Simulation summary

1. Cd<sub>3</sub>S<sub>2</sub>Se [R3, rhombohedral]: PBEsol mean atomic volume 26 Å³/atom